Simulation summary

We ran r2SCAN+rVV10 on a surface Ge atom (bonded to 2 H and 2 Ge; 0.1 Å above the adsorbate-free surface's top heavy atom) beside reacted SF6 (split into F4S (with no bond to the surface) and 2 × F (on Si)) on H/Si0.5Ge0.5(100)-(2×1) with two H per dimer, one on each atom (coverage 0.82 per nm²) (remark: one random arrangement of the alloy; other products may be lower) and found that its shortest bond length Ge-H is 1.53 Å, its longest bond length Ge-H is 1.54 Å and its bond length Ge-Ge is 2.43 Å.
When a Ge atom (bonded to 3 H, and to 3 Cu of the surface; one of 2 alike) of intact adsorbed Ge2H6 on Cu(111) (clean surface) (coverage 1.14 per nm²) is calculated with r2SCAN+rVV10 (remark: partly dissociated, with a bond stretched by over 18%; at best metastable, as a reacted form is lower), the shortest bond length Ge-H is 1.53 Å, the longest bond length Ge-H is 1.71 Å, the shortest bond length Ge-Cu (to the surface) is 2.39 Å, the longest bond length Ge-Cu (to the surface) is 2.86 Å and the height above the adsorbate-free surface's top heavy atom is 2.1 Å.
We ran r2SCAN+rVV10 on a Ge atom (in GeH3; bonded to 3 H, and to 3 Mo of the surface) of reacted GeH4 (split into GeH3 (on Mo) and H (on Mo)) on Mo(110) with half a monolayer of O adsorbed at three-fold hollows in a (2×1) pattern (coverage 0.89 per nm²) (remark: other products may be lower) and found that its shortest bond length Ge-H is 1.53 Å, its longest bond length Ge-H is 1.74 Å, its shortest bond length Ge-Mo (to the surface) is 2.65 Å, its longest bond length Ge-Mo (to the surface) is 3.00 Å and its height above the adsorbate-free surface's top heavy atom is 1.2 Å.
When a Ge atom (in GeH3; bonded to 3 H, and to 3 Ru of the surface) of reacted GeH4 (split into GeH3 (on Ru) and H (on Ru)) on Ru(0001) surface with a 1/4 ML p(2×2) oxygen adlayer in hcp hollow sites (coverage 0.99 per nm²) is calculated with r2SCAN+rVV10 (remark: other products may be lower), the shortest bond length Ge-H is 1.53 Å, the longest bond length Ge-H is 1.80 Å, the shortest bond length Ge-Ru (to the surface) is 2.50 Å, the longest bond length Ge-Ru (to the surface) is 2.89 Å and the height above the adsorbate-free surface's top heavy atom is 1.0 Å.